Simulation summary

1. AlNbO3 (Pmn21): r2SCAN, Reuss's bound at 300 K bulk modulus (Reuss bound) at 300 K calculated with r²SCAN 134.2 GPa
2. Hf₂TiWAl₃ (P6mm, #183): r2SCAN, Reuss's bound at 300 K bulk modulus (Reuss bound) at 300 K calculated with r²SCAN 142.2 GPa
3. Cu₃Mg₂SbO₆ (R3̄c, #167): r2SCAN, Reuss's bound at 300 K bulk modulus (Reuss bound) at 300 K calculated with r²SCAN 115.7 GPa
4. CaThTa₂O₈ (C2, #5): r2SCAN, Reuss's bound at 300 K bulk modulus (Reuss bound) at 300 K calculated with r²SCAN 131.3 GPa
5. LaAgO2 (P63/mmc): r2SCAN, Reuss's bound at 300 K bulk modulus (Reuss bound) at 300 K calculated with r²SCAN 96.5 GPa
6. Ca₂Pt₃O₈ (R3̄m, #166): r2SCAN, Reuss's bound at 300 K bulk modulus (Reuss bound) at 300 K calculated with r²SCAN 125.9 GPa
7. CaGe₂O₅ (Pbam, #55): r2SCAN, Reuss's bound at 300 K bulk modulus (Reuss bound) at 300 K calculated with r²SCAN 155.6 GPa
8. Er₂O₂(SO₄) (C2/c, #15): r2SCAN, Reuss's bound at 300 K bulk modulus (Reuss bound) at 300 K calculated with r²SCAN 133.7 GPa